First-principles data

compound  symmetry  case  method  remark  result
ZnGa3  P4/mmm  +1% uniaxial strain along [110]  WC  -  density of states within about 0.2 eV of the Fermi energy 0.402 states/eV per atom; Fermi-surface average of vF 11.68 10⁵ m/s
In2Ba3As2P2  No. 8  under biaxial strain of -0.75% in the (001) plane  HSE06  -  atomic volume 31 Å3/atom
K4InBrCl4  Cm  +2.4% biaxial strain in the (001) plane, other dimensions held  SOGGA  doubtful  average electron effective mass 0.68 m_e
GdSH  No. 129  -  WC  -  calculated band-gap energy 0.0 eV